DFT results

We ran DFT (r2SCAN) on orthorhombic MgZn<sub>2</sub>O<sub>3</sub> (Cmc2<sub>1</sub>) and found that its lattice parameter along the a axis is 3.253 angstrom, its lattice parameter b is 16.82 angstrom, its length of lattice vector c is 5.179 angstrom, its theoretical density is 4.759 g/cm^3 and its mean nearest-neighbor separation is 1.967 angstrom.